Computed values

AgInTeSe (space group P1), P1 order with 58% unlike pairs by GGA-PBEsol → energy relative to the I212121 order -1.456 meV/atom